First-principles data

A surface Si atom (bonded to O and 2 Si, and to C of the adsorbate; 1.4 Å below the adsorbate-free surface's top heavy atom) beside reacted CH2 (inserted into a surface Si-Si bond) on Si(100)-2×1 surface saturated with H–Si–Si–OH dimers, all oriented the same way within a row (0.85 nm⁻² coverage) was studied in r²SCAN ΔSCF on r²SCAN+rVV10 geometries (remark: the surface is metastable, as it has a lower form; other products may be lower), where its binding energy E$_{b}$ of the silicon 2p3/2 level with respect to the vacuum level of the surface without adsorbates (calibrated to one measured line) equals 104.72 eV, its Si 2p3/2 chemical shift referenced to the substrate's own Si 2p3/2 line equals 1.15 eV, its Si 2p3/2 initial-state shift vs. the substrate line equals 0.53 eV and its Si 2p3/2 XPS shift due to final-state effects, measured from the substrate's own peak equals 0.62 eV.